At the PBEsol at r2SCAN's lattice level, a B–H defect pair ($\mathrm{B_{Si}}$–$\mathrm{H_{i}}$) in 4H-SiC (4H phase, 0 charge state, C_3v configuration) shows a H-C bond distance at the defect in the 96-site cell with one k-point of 1.104 Å and a B-H bond distance at the defect in the 96-site cell with one k-point of 1.543 Å.